DFT results

[PET-OMat-S (machine-learned potential)] CrPd3 [Pm-3m], keeping the CrRh3 lattice (remark: without LO-TO splitting): top zone-centre optical mode = 260 cm^-1
[r2SCAN+D4+SOC] AlCl8Cu2Ga [C2] (remark: doubtful: it relaxed to a cell whose proportions differ from the given one's by over 8%): E_f = -1.28 eV/atom
[DFT-r2SCAN] AlAs3In3N [Cm]: E_f = -0.30 eV/atom
[DFT-r2SCAN] Hf3NiRu2 [P4/mmm], keeping the Hf3Ru2Ir lattice: mean NN distance = 2.801 Å, mean distance d_avg of the 8 nearest atoms from the Ni site = 2.782 Å
[PBE0] In2N3Sc [P-3m1], -0.5% (0001) biaxial strain: theoretical E_gap = 2.92 eV
[rev-vdW-DF2] Sc5FePo6 [P-31m] (remark: not the ground state): net magnetic moment μ = 0.25 μB/atom
[DFT-r2SCAN] GeSc3Zn2 [P-3m1]: lowest optical-branch frequency at the BZ center (negative for an imaginary mode) = 107.0 cm^-1
[PET-OMAD-S (machine-learned potential)] Si5Sn [Imm2] (remark: without LO-TO splitting): top zone-centre optical mode = 487 cm^-1
[DFT-PBEsol] BeMgSe4Zn2 [P3m1]: E_f = -0.78 eV/atom
[PBEsol+D3] Cs4Cu4SeTe3 [Cm], uniaxial [100] strain of -4.5%: volume per atom = 37.1 Å³ per atom
[r2SCAN-L] BGaIn2P3Sb [Pmm2]: electron band mass = 0.10 m₀
[DFT (LDA)] S5Ta2 [C2/c] (remark: doubtful: it includes the strain energy of another functional's geometry): E_f = -0.86 eV/atom
[DFT (LDA)] BaAsO3 [Fm-3m]: direction-averaged hole mass mh (harmonic mean) = 0.611 m₀
[DFT-r2SCAN] Ag2S3SnTeZn [Cm]: E_f = -0.42 eV/atom
[DFT-r2SCAN] AuCaSb [P63mc]: electronic density of states near the Fermi level (within about 0.2 eV) = 0.048 states/eV per atom
[DFT-PBEsol] Ag2CdSiS4 [Pmn21], -2.4% biaxial strain in the (010) plane (remark: doubtful): relative permittivity εr (electronic contribution, averaged over directions) = 6.867, orientationally averaged refractive index in the long-wavelength limit = 2.620
[DFT-HSE06] TbY2AuZn2 [P-3m1]: net magnetic moment μ = 1.07 μB/atom
[DFT-r2SCAN] Hg7S6Se [R3m]: volume per atom = 26.5 Å³ per atom
[PBEsol+SOC] Hf4S6Se4V [P3m1]: electronic density of states near the Fermi level (within about 0.4 eV) = 0.238 states/eV per atom, largest local magnetic moment (spin contribution) = 1.242 Bohr magnetons, largest magnitude of the atomic orbital moment μL = 0.019 Bohr magnetons
[r2SCAN+rVV10] Cu4Ni [I4/m], +1.2% (001) biaxial strain: electronic density of states near the Fermi level (within about 0.2 eV) = 0.408 states/eV per atom, elastic strain energy = 1.486 meV per atom, mean in-plane stress σ∥ (positive = tensile) = 1.728 GPa
[DFT-PBEsol] InRuZr2 [P4/mmm], 4 GPa: lowest optical-branch frequency at the BZ center (negative for an imaginary mode) = 88.90 cm^-1
[DFT-PBEsol] SrYAg2 [P4/mmm], on the lattice of SrCaAg2: ρ × λ parallel to the c axis = 12.62 10⁻¹⁶ Ω m²
[DFT-PBEsol] IrMoPtTa [Pmmm]: E_f = -0.53 eV/atom
[SOGGA] CuIn2SbSe2 [I-4m2]: theoretical E_gap = 0.00 eV